First-principles data

When near-interfacial arsenic vacancy in the HfO2/GaAs(110) system (3.1 Å into the GaAs from interface 1, the upper (110) face of GaAs against HfO2, site bonded to 4 Ga) is calculated with HSE06 (remark: one site in one model; a metastable level; the defect moves or rebonds away from this site; this method missed its lab check; includes rebonding), the vertical transition level relative to the valence band maximum of GaAs, q = 0 → -1 is 1.24 eV, the Franck-Condon relaxation energy in charge state -1 after the vertical transition from 0 is 0.86 eV and the mass-weighted atomic displacement on charge capture or emission, ΔQ (0/-1) is 9.2 amu^½ Å. We ran HSE06 on Ga on As's site near the interface of pseudomorphic Al0.25Ga0.75As on GaAs(001) (0.9 Å into the GaAs from interface 1, at a site bonded to 4 Ga) (remark: one site in one model; not converged with the cell's size; this method missed its lab check) and found that its vertical transition level relative to the valence band maximum of GaAs, q = -1 → -2 is 1.00 eV, its Franck-Condon relaxation energy in charge state -2 after the vertical transition from -1 is 0.24 eV, its vertical transition level relative to the valence band maximum of GaAs, q = -2 → -1 is 0.55 eV, its Franck-Condon relaxation energy in charge state -1 after the vertical transition from -2 is 0.21 eV and its mass-weighted atomic displacement on charge capture or emission, ΔQ (-1/-2) is 2.5 amu^½ Å.